[RPBE at r2SCAN's lattice] alpha-Al2O3 (R-3c, #167), (N_O–C_O) defect complex, C1-symmetric defect with net charge +2: C-N bond distance at the defect site = 1.415 Å
[r2SCAN+rVV10] bare NiSi (010) substrate (Pnma axes, b < a, c), C atom (bonded to N and 3 C; one of 2 alike) of intact adsorbed W(NtBu)2(NMe2)2, areal coverage of 0.44 per square nanometer (remark: the thin slab distorts; the surface is metastable, as it has a lower form; partly dissociated, with a bond stretched by over 18%): C-N bond distance = 1.52 Å, d_min(C–C) = 1.53 Å, largest bond length d(C–C) = 1.54 Å, height relative to the topmost heavy atom of the surface before adsorption = 3.1 Å